Calculations on In₂Se₅ [Cc] with HSE06 + spin-orbit coupling yield a thermopower of the undoped material at 900 K assuming DOS-proportional scattering of -1031 μV/K.
With HSE06 + spin-orbit coupling, we obtain for CdO [P3m1] a thermopower of the undoped material at 600 K assuming DOS-proportional scattering of -850 μV/K and a thermopower of the undoped material at 900 K assuming DOS-proportional scattering of -553 μV/K.